Calculated properties

formula & symmetry & method & result \\
\hline
Ta2Co3 & Fdd2 & r2SCAN & plasma frequency 2.45 eV; v_F,rms 1.78 ×10⁵ m/s; electrical resistivity times electron MFP 15.8 ×10⁻¹⁶ Ω m²; ω_p,min 2.17 eV; maximum plasma frequency 2.84 eV; ρλ product along the best axis 11.9 ×10⁻¹⁶ Ω m² \\
BaTiCuAs2 & I-4m2 & r2SCAN & plasma frequency 2.17 eV; v_F,rms 2.59 ×10⁵ m/s; electrical resistivity times electron MFP 29.1 ×10⁻¹⁶ Ω m²; ω_p,min 1.53 eV; maximum plasma frequency 2.43 eV; ρλ product along the best axis 23.3 ×10⁻¹⁶ Ω m² \\
Ti6MoPd & I4/mmm & r2SCAN & plasma frequency 2.89 eV; v_F,rms 2.08 ×10⁵ m/s; electrical resistivity times electron MFP 13.4 ×10⁻¹⁶ Ω m²; ω_p,min 2.22 eV; maximum plasma frequency 3.17 eV; ρλ product along the best axis 11.3 ×10⁻¹⁶ Ω m² \\
AgMn7O12 & Im-3 & r2SCAN+U & plasma frequency 2.60 eV; v_F,rms 3.63 ×10⁵ m/s; electrical resistivity times electron MFP 27.6 ×10⁻¹⁶ Ω m²; spin polarization P of the electric current 100 % \\
Ba3Pd3Cu & No. 12 & r2SCAN & plasma frequency 2.50 eV; v_F,rms 4.57 ×10⁵ m/s; electrical resistivity times electron MFP 39.0 ×10⁻¹⁶ Ω m²; ω_p,min 2.13 eV; maximum plasma frequency 2.98 eV; ρλ product along the best axis 29.5 ×10⁻¹⁶ Ω m² \\
Au8Zn & No. 139 & r2SCAN & plasma frequency 7.62 eV; v_F,rms 11.4 ×10⁵ m/s; electrical resistivity times electron MFP 10.2 ×10⁻¹⁶ Ω m²; ω_p,min 7.55 eV; maximum plasma frequency 7.65 eV; ρλ product along the best axis 10.1 ×10⁻¹⁶ Ω m² \\
YRuIn3 & Pm-3m & r2SCAN & plasma frequency 3.23 eV; v_F,rms 5.47 ×10⁵ m/s; electrical resistivity times electron MFP 26.9 ×10⁻¹⁶ Ω m² \\
Ca2Pt3Ga4Ge & No. 115 & r2SCAN & plasma frequency 5.10 eV; v_F,rms 6.72 ×10⁵ m/s; electrical resistivity times electron MFP 13.1 ×10⁻¹⁶ Ω m²; ω_p,min 2.94 eV; maximum plasma frequency 5.89 eV; ρλ product along the best axis 9.76 ×10⁻¹⁶ Ω m² \\
Mg3Pd & No. 62 & r2SCAN & plasma frequency 5.65 eV; v_F,rms 7.87 ×10⁵ m/s; electrical resistivity times electron MFP 12.9 ×10⁻¹⁶ Ω m²; ω_p,min 5.04 eV; maximum plasma frequency 5.96 eV; ρλ product along the best axis 11.7 ×10⁻¹⁶ Ω m² \\
Ba7BiSb2O2 & No. 139 & r2SCAN+rVV10 & plasma frequency 1.81 eV; v_F,rms 3.26 ×10⁵ m/s; electrical resistivity times electron MFP 50.9 ×10⁻¹⁶ Ω m²; ω_p,min 1.19 eV; maximum plasma frequency 2.06 eV; ρλ product along the best axis 39.8 ×10⁻¹⁶ Ω m² \\
ScRhSb & No. 216 & r2SCAN & plasma frequency 4.43 eV; v_F,rms 4.23 ×10⁵ m/s; electrical resistivity times electron MFP 11.4 ×10⁻¹⁶ Ω m² \\
Sc3Fe2Si3 & No. 63 & r2SCAN & plasma frequency 1.92 eV; v_F,rms 2.55 ×10⁵ m/s; electrical resistivity times electron MFP 34.7 ×10⁻¹⁶ Ω m²; ω_p,min 0.82 eV; maximum plasma frequency 2.74 eV; ρλ product along the best axis 17.8 ×10⁻¹⁶ Ω m² \\
Y3Cu3Si & No. 12 & r2SCAN & plasma frequency 2.67 eV; v_F,rms 2.89 ×10⁵ m/s; electrical resistivity times electron MFP 21.4 ×10⁻¹⁶ Ω m²; ω_p,min 1.85 eV; maximum plasma frequency 3.62 eV; ρλ product along the best axis 12.5 ×10⁻¹⁶ Ω m² \\
SrSnSb2 & No. 140 & r2SCAN+rVV10 & plasma frequency 1.76 eV; v_F,rms 5.15 ×10⁵ m/s; electrical resistivity times electron MFP 87.8 ×10⁻¹⁶ Ω m²; ω_p,min 1.74 eV; maximum plasma frequency 1.76 eV; ρλ product along the best axis 82.7 ×10⁻¹⁶ Ω m² \\
La2AgZn16 & No. 160 & r2SCAN & plasma frequency 3.54 eV; v_F,rms 5.05 ×10⁵ m/s; electrical resistivity times electron MFP 21.7 ×10⁻¹⁶ Ω m²; ω_p,min 3.50 eV; maximum plasma frequency 3.61 eV; ρλ product along the best axis 21.4 ×10⁻¹⁶ Ω m² \\
Sr2AuZnN & No. 11 & r2SCAN & plasma frequency 2.26 eV; v_F,rms 3.67 ×10⁵ m/s; electrical resistivity times electron MFP 38.6 ×10⁻¹⁶ Ω m²; ω_p,min 1.23 eV; maximum plasma frequency 3.08 eV; ρλ product along the best axis 23.1 ×10⁻¹⁶ Ω m² \\